First-principles data

crystal, space group, system, functional, result
PrRu4As12, Im-3, (310) surface, r²SCAN, surface energy γ 1.30 J/m^2
ordered Mg₀.₈Zn₀.₂Se, No. 160, (11-23) surface, r²SCAN, surface energy γ 0.63 J/m^2
double perovskite Y₂NiRuO₆, -, (11-3) surface, r²SCAN, valence band maximum below the vacuum level 4.63 eV
TiFePt₂, No. 139, (112) surface, r²SCAN, E_ads(H) from r2SCAN -0.548 eV
Sr₃Hf₂O₇, No. 68, (010) surface, r²SCAN, surface energy γ 0.81 J/m^2
Mg₃₆FeIr₁₇, No. 123, -, r²SCAN, rigidity modulus 50 GPa; elastic modulus 125 GPa
K2RuONCl5, Pnma, -, G0W0@r2SCAN (with r2SCAN's spin-orbit coupling added), "computed direct bandgap E_g,dir (G0W0 with SOC) 4.30 eV; computed energy difference between the lowest direct and fundamental quasiparticle gaps (G₀W₀ including spin–orbit coupling) 0.02 eV"
Ba5Bi2O2, P4/mmm, -, QSGW, lowest direct quasiparticle bandgap at the QSGW level 1.32 eV